Calculated properties

When PbZnAg2Ba in No. 44 is calculated with rev-vdW-DF2 (remark: doubtful: it includes the strain energy of another functional's geometry), the formation energy from the elements is -0.23 eV per atom.
When ZrVN2 in P3m1 is calculated with r²SCAN, the mean atomic volume is 10.4 Å³ per atom.
We ran PBEsol on CuLiSe in No. 194 and found that its Hill shear modulus is 17.45 GPa, its isotropic Young's modulus in the Voigt–Reuss–Hill (VRH) scheme is 47.03 GPa, its C11 is 140.4 GPa, its C12 is 95.11 GPa and its C13 is 23.32 GPa.
We ran r2SCAN+rVV10 on CS2 (carbon disulfide) in No. 136 (external pressure of 2 GPa) (remark: doubtful) and found that its direction-averaged hole mass m_h (harmonic mean) is 0.760 m_e.
When Al3B5P5As3 in No. 156 is calculated with LDA, the density of states within about 0.4 eV of the Fermi energy is 0.120 states/eV per atom.
We ran PBEsol on Cu4Ni5Ir in No. 123 and found that its crystal density is 10.99 g cm⁻³, its mean distance to the closest neighbouring atom is 2.479 Å, its a-axis lattice constant is 2.556 Å, its cell length c is 17.11 Å and its mean Ir-site bond distance (CN = 12) is 2.551 Å.
When Cu2Nb2SeS5 in Cm is calculated with PBEsol, the formation energy from the elements is -0.75 eV per atom.
We ran r²SCAN on Al2GaPdIr2Ta3 in No. 38 and found that its 589 nm reflectivity is 52.56 %, its index of refraction at 589 nm is 4.002, its imaginary part of the refractive index at 589 nm is 2.954, its index of refraction at 193 nm is 1.629 and its imaginary part of the refractive index at 193 nm is 2.586.